Calculated properties

When Ge substituting for Al (site 4 of 4) in Pt2AgCuAl4 [Pmm2] (1 in 16) is calculated with WC (remark: doubtful: it includes the strain energy of another functional's geometry), the substitutional energy is 1.06 eV. When Ca<sub>4</sub>Mg<sub>3</sub> [#148] is calculated with PET-MAD-S 1.6 (machine-learned potential), the single-crystal elastic constant C44 is 10.52 GPa, the isotropic Poisson ratio (VRH) is 0.291, the longitudinal wave velocity of the polycrystalline aggregate is 4.758 km s⁻¹, the aggregate shear-wave velocity V<sub>S</sub> is 2.582 km s⁻¹ and the Debye temperature (elastic) is 266.6 K. When a (10-10) film of GdPdAl (about 12 Å thick, with Lu for the outermost Gd) is calculated with r2SCAN meta-GGA, the net magnetization is 1.65 μB per atom. When ordered Mg<sub>0.25</sub>Cd<sub>0.25</sub>Zn<sub>0.5</sub>S [#156] is calculated with PET-OMat-S+D3(BJ) (machine-learned potential), the compression modulus is 66 GPa. When the (11-20) facet of NiAs-type SeTi [#194] (5.0 Å film) is calculated with HSE06 hybrid DFT, the DOS near E<sub>F</sub> (about ±0.2 eV) is 0.327 states/eV per atom. We ran HSE06 hybrid DFT on the (010) surface of GaAlSSe2 [Cc] (23.0 Å film) and found that its calculated lowest direct band-gap energy E<sub>dir</sub> is 3.057 eV. When HfRu<sub>3</sub>Zr<sub>2</sub> [#164] is calculated with r2SCAN meta-GGA, the DOS near E<sub>F</sub> (about ±0.4 eV) is 0.280 states/eV per atom. When GaMgNi<sub>2</sub> [#123] is calculated with MACE-MPA-0 (machine-learned potential), the softest optical mode frequency at q = 0 (negative if unstable) is 139.3 1/cm. When Co<sub>2</sub>GeSiV [#63] is calculated with MS-PBEl, the net magnetization is 0.48 μB per atom. When Ag<sub>2</sub>AlSc<sub>2</sub> [#65] is calculated with PET-OMAD-S (machine-learned potential), the atomic volume is 18.7 Å3/atom. When AuMgSr [#62] is calculated with PET-OMat-S (machine-learned potential), the atomic volume is 26.8 Å3/atom. When a (111) film of EuPd<sub>3</sub> (about 7 Å thick) is calculated with DFT (PBEsol), the a-axis length is 5.795 Å, the avg. NN distance r<sub>NN</sub> is 2.821 Å and the vertical distance between the top and bottom atoms is 5.203 Å.